| compound | space group | method | E_f [eV per atom] |
|---|---|---|---|
| CsKZnBe2Te4 | C2/m, No. 12 | r2SCAN+rVV10 | -0.76 |
| SrAlSi5O2N7 | P1, No. 1 | DFT (r2SCAN) | -1.75 |